DFT (r2SCAN) run on ScHf3Ti2C (R3m) finished: net magnetization = 0.00 μB/atom
Boltzmann equation in r2SCAN run on delafossite AgRhO2 (R-3m), temperature: 300 finished: lattice thermal conductivity (κxx + κyy + κzz)/3 at 300 K in r2SCAN = 61.2 W/(m K)
r2SCAN+rVV10 run on Rb4Na2Zn2O5 (C2/m, #12) finished: formation energy per atom = -1.45 eV/atom
r2SCAN+rVV10, harmonic run on ternary skutterudite Ge3Ir2Se3 (R-3), element: Ge finished: r2SCAN+vdW rms vibrational amplitude of Ge per Cartesian direction at 298 K = 0.071 angstrom
r2SCAN+rVV10 run on InAl2P3 (Imm2) finished: formation energy per atom = -0.60 eV/atom
DFT (r2SCAN) run on NaCaSbF6 (P3) finished: net magnetization = 0.00 μB/atom
r2SCAN, harmonic run on HfTcSb (Pnma), element: Sb finished: lowest optical phonon frequency ω_opt(Γ) in r2SCAN (< 0 if imaginary) = 58 cm-1, frequency of the top phonon branch at Γ at the r2SCAN level, ignoring LO-TO splitting = 263 cm-1, r2SCAN frequency of the softest cell-doubling mode (imaginary shown as negative) = 42 cm-1, frequency of the most unstable phonon mode from r2SCAN (negative, or 0 if all modes are stable) = 0 cm-1, maximum phonon energy ħω_max (r²SCAN) = 264 cm-1, average phonon frequency (r2SCAN) = 152 cm-1
r2SCAN+rVV10 run on Sr2HgPb (I4/mmm, #139) finished: net magnetization = 0.00 μB/atom
DFT (r2SCAN) run on Cs2Cu3InS4 (C222, #21) finished: atomic volume = 23.3 A^3/atom
hybrid DFT (HSE06) run on Li3Lu(BO3)2 (P-3, #147) finished: formation energy per atom = -2.67 eV/atom
r2SCAN+rVV10 run on SbS2 (C2/m, #12) finished: formation energy per atom = -0.23 eV/atom
DFT (r2SCAN) run on Li5NiN2 (P2/m, #10) finished: formation energy per atom = -0.41 eV/atom